Calculated properties

## Li$_{4}$TaCo$_{3}$O$_{8}$ [R$\bar{3}$m, rhombohedral], uniaxial [0001] strain of -3%
RPBE results
magnetic moment per atom: 0.62 μB/atom

## CrPtS$_{4}$ [P2/m, monoclinic], uniaxial [001] strain of +0.75%
rev-vdW-DF2 results
magnetic moment per atom: 0.40 μB/atom

## TaMoCo$_{6}$ [P4/mmm, tetragonal]
RPBE results
magnetic moment per atom: 0.20 μB/atom

## chromium(III) iodide, sheet, +1.5% in-plane biaxial strain
PBE results
magnetic moment per atom: 0.75 μB/atom

## Sr$_{2}$GeMnO$_{6}$ [P$\bar{3}$m1, trigonal]
BLYP results
remark: not the ground state
magnetic moment per atom: 0.30 μB/atom

## AuCrF$_{4}$ [P2$_{1}$/m, monoclinic]
PBE+U results
magnetic moment per atom: 0.50 μB/atom

## Ir$_{5}$CoAl$_{6}$ [Cmmm, orthorhombic], uniaxial [100] strain of +1%
PBE results
magnetic moment per atom: 0.05 μB/atom

## YGdO$_{3}$ [P3m1, trigonal], ε = +2% along [1$\bar{1}$00], all other strain components zero
PBEsol results
magnetic moment per atom: 1.40 μB/atom

## Ba$_{2}$MnFeO$_{6}$ [P4/mmm, tetragonal]
LDA results
magnetic moment per atom: 0.64 μB/atom

## praseodymium oxychloride [P4/nmm, tetragonal]
LDA results
magnetic moment per atom: 0.67 μB/atom

## KFe$_{2}$Hg$_{9}$ [P6/mmm, hexagonal]
PBE results
magnetic moment per atom: 0.47 μB/atom

## Na2BaFe4F12 [Cm]
r2SCAN results
magnetic moment per atom: 0.00 μB/atom